1. VLiSi₂O₆(001) slab in #15, 9.9 Å film: DFT-HSE06 highest spin magnetic moment among all atomic sites 1.607 μ_B
2. Pt₄Ca₄Si₃Ge in #146: DFT (LDA) (remark: doubtful: it includes the strain energy of another functional's geometry) energy of mixing ΔE_mix (reference states: CaPtSi and CaPtGe, both in space group P213) -3.169 meV/atom
3. Al₃CrZn₂O₈ in #166, Mn-on-Cr substitution, 1 in 4: r2SCAN+rVV10 total magnetic moment per cell 13 μ_B, highest spin magnetic moment among all atomic sites 3.471 μ_B
4. Au₈Pd₄Ca in #12, neutral vacancy on the Au sublattice (14-fold site), 26-atom cell: DFT-PBEsol N(E) within ~0.4 eV of EF 0.435 states/eV per atom
5. Ga6As4PSb in P1: DFT-HSE06 volume per atom 24 Å3/atom
6. Pb₂AlNaO₆ in #146: WC electron effective mass 0.27 m_e
7. Cd₄S₃Se(010) slab in #12, 5.8 Å film: BEEF-vdW electron work function 5.2 eV
8. InSc₅Y₂N₈ in #123, neutral In-on-Sc antisite (site 2 of 2), 32-atom cell, from the pure elements: DFT-PBEsol ΔEf 4.6 eV
9. KLi2SbSe4 in I-42m: DFT-HSE06 calculated VBM–CBM gap 2.4 eV
10. Cu₄NiPd, slab cut parallel to the (110) plane, about 9 Å thick, with Au for the outermost Cu: HLE17 electron work function 5.8 eV
11. Y2OS2 in P21/c, Se substituting for S (5-fold site), 1 in 16: DD-RSH-CAM calculated largest energy gap near the Fermi level 4.080 eV, calculated energy gap between occupied and unoccupied states 4.080 eV
12. AuV₈(101) slab in #139, 11.6 Å film: vdW-DF-C09 electron work function 3.4 eV
13. Cu₅Ge in #155, Ga-on-Ge substitution, 1 in 4: DFT-r2SCAN cell length a 4.456 Å, c-axis lattice parameter 12.56 Å, average distance from the dopant site to its 12 nearest neighbors 2.566 Å, change in cell volume per atom -0.297 %
14. AcAt₃(0001) slab in #176, 4.9 Å film: DFT-PBEsol E_vac − E_CBM 3.2 eV
15. AlPS₂Se₂ in #16, neutral vacancy on the S sublattice, 24-atom cell, from the pure elements: MACE-MPA-0 (machine-learned potential) (remark: doubtful: it includes the strain energy of another functional's geometry) ΔEf 1.7 eV
16. RuLaSbO₆ in #149: MACE-MPA-0 (machine-learned potential) elastic constant C44 50.12 GPa, Voigt-Reuss-Hill Poisson ratio ν_VRH 0.339, aggregate compressional wave velocity VP 5.545 km s⁻¹, polycrystalline shear wave velocity 2.740 km s⁻¹, Debye temperature ΘD from the average sound velocity 379.0 K